* EuCu2Al [C2/m]: HSE06 mean atomic volume 21.1 Å³ per atom
* Ta8Nb3 [C2/m], (110) surface, 4.4 Å film: PBEsol mean density of states in a window of roughly ±0.2 eV centred on EF 1.224 states/eV per atom
* MoPt2-type WPt2, indium substituting for platinum (InPt), 10% In substitution: r2SCAN length of lattice vector a 2.788 Å, b 4.015 Å, unit cell dimension c 8.314 Å, average nearest-neighbor distance at the 12-coordinate dopant site 2.846 Å, relative change in volume per atom 2.257 %
* Cu10Sn3 [P63/m], As substituting for Sn, 1 in 6: r2SCAN mean density of states in a window of roughly ±0.4 eV centred on EF 0.232 states/eV per atom
* InAl5P2As4 [P3m1], neutral vacancy on the phosphorus sublattice (VP) (site 2 of 2), relative to the pure elements, supercell of 48 atoms: r2SCAN formation enthalpy 4.45 eV
* ScMnRuSi2 [I-4m2], neutral antisite silicon on the scandium sublattice (SiSc), 25-atom simulation cell: HISS mean density of states in a window of roughly ±0.4 eV centred on EF 0.284 states/eV per atom, spin polarisation in the vicinity of the Fermi level 0.74 %, cell spin magnetic moment 15.88 μB, maximum local spin moment 3.730 μB
* Mg3Pd [P6_3cm], neutral interstitial oxygen (O_i), 24-atom simulation cell: r2SCAN maximum displacement of a host atom from its unrelaxed position 0.368 Å
* ordered Mg0.75Hg0.25S [Pmn2_1], iodine substituting for sulfur (IS) (site 1 of 3), 1 of 16 replaced: v2-sregTM calculated max. energy gap near EF 1.922 eV, calculated E_LUMO − E_HOMO 0.000 eV
* Sr2AsCl [R-3m], neutral As-on-Cl antisite, 28-atom cell: LDA (remark: doubtful) cell spin magnetic moment 0.468 μB, maximum local spin moment 0.132 μB
* HfTa5Mo4(101) surface [P4/mmm], 9.5 Å thick film: HSE06 workfunction 3.66 eV
* Ga7P6As [R3m]: HSE06 calculated max. energy gap near EF 2.042 eV, calculated E_LUMO − E_HOMO 2.042 eV
* marcasite-type OsTe2(010) surface, 9.6 Å thick film: HSEsol (remark: doubtful: it includes the strain energy of another functional's geometry) specific surface energy 1.41 J/m^2
* Zn4S3Te [R3m], (11-20) surface, 9.8 Å film: MACE-MPA-0 (machine-learned potential) specific surface energy 0.25 J/m^2
* KAg2SbSe4(100) surface [I-42m], 7.0 Å thick film: PBEsol E_vac − E_CBM 4.11 eV
* Ca3Mg2Ga4 [C2/m], neutral Ca vacancy (11-fold site), 27-atom cell, from the pure elements: HSE06 (remark: doubtful: it includes the strain energy of another functional's geometry) formation enthalpy 1.68 eV
* Ba3Sc2ZrO9 [P-3m1], neutral vacancy on the barium sublattice (VBa) (site 1 of 2), relative to the pure elements, supercell of 30 atoms: r2SCAN formation enthalpy 10.33 eV
* ZrSn2S6 [P-31m], two-dimensional crystal, 1 monolayer: HISS+SOC calculated direct band gap 2.426 eV
* V2Se3 [C2/m], two-dimensional crystal, number of layers: 2: rVV10 cleavage energy 0.47 J/m^2
* Ti2PdZn [I4/mmm], Mg substituting for Ti, 1 in 18: r2SCAN mean density of states in a window of roughly ±0.4 eV centred on EF 1.075 states/eV per atom
* Sc4N2Se3 [C2/m], neutral vacancy on the scandium sublattice (VSc) (11-fold site), 27-atom simulation cell: PBEsol calculated max. energy gap near EF 1.223 eV, calculated E_LUMO − E_HOMO 0.000 eV
* Cs2SrZn2S4 [C2/m]: PBEsol Debye temperature from elastic wave velocities 226.4 K
* Sn3GeSi2 [Cm], neutral vacancy on the tin sublattice (VSn) (site 3 of 6), 36-atom simulation cell: optB88-vdW calculated E_LUMO − E_HOMO 0.000 eV
* Rb2MnCu2Te4 [C2/m], (001) surface, 9.6 Å film: PBEsol workfunction 3.93 eV
* CaCuF5 [C2/c], scandium substituting for calcium (ScCa), 1 of 4 replaced: HSE06 (remark: not the ground state) substitution energy E_sub -3.48 eV
* CdO [Fm-3m], Pb substituting for Cd, 1 in 16: r2SCAN mean density of states in a window of roughly ±0.4 eV centred on EF 0.021 states/eV per atom
* Sc2Ga3AlN6 [C2/m]: HISS+SOC calculated energy band gap 3.55 eV
* Ba2Zn, (110)-oriented slab, ~12 Å thick, outermost Ba replaced by Hf: r2SCAN workfunction 3.61 eV
* Mn6Co5Ga(010) surface [Cmmm], 12.0 Å thick film: r2SCAN workfunction 4.35 eV
* Sn4Bi2P [R-3m], (10-11) surface, 11.0 Å film: vdW-DF-cx mean density of states in a window of roughly ±0.2 eV centred on EF 0.468 states/eV per atom
* Zr3PdPtNiAl3 [P-6]: PBEsol mean density of states in a window of roughly ±0.4 eV centred on EF 0.496 states/eV per atom
* inverse trirutile Cr2WO6(100) surface [P4_2/mnm], 9.1 Å thick film: PBEsol (remark: not the ground state) IP 5.45 eV
* La2Pd6P, (0001)-oriented slab, about 11 Å thick, orientation given in the ordered crystal's axes, with nickel in place of the outermost palladium: HSEsol calculated energy band gap 0.00 eV